According to r2SCAN+rVV10, w-BN (P63mc) has a density of 3.50 g/cm³, an energy above competing phases of 42 meV/atom and a cohesive energy of 6.92 eV/atom. Experimentally, BN (P63mc) has a density of 3.48 g/cm³ (wurtzite, 300 K). Experimentally, BN (phase not stated) has a cohesive energy of 306.13 kcal/mol, or 6.6375 eV per atom (single crystal, 0 K).
According to r²SCAN, K6O (#164) has a ratio of the second-greatest to the greatest of the three principal plasma energies of 1, a share of sunlight that a flat surface absorbs of 27 %, a transmittance of daylight through a film 10 nm thick of 94 %, a plasmonic quality −ε1/ε2 at 633 nm of 4.97, a reflectance at 633 nm of 83 % and a contrast of the reflectance between polarisations at 633 nm of 0 points.
At the r²SCAN level, Nb2MgCu4Te8 (#119) (temperature: 600, phases: crystal) shows a volume of the crystal at 600 K, by ab initio dynamics of 31.34 Å³ per atom.
According to HSEsol, Sn3InNaGe2 (#18) has a net moment of 0.0 μB/atom.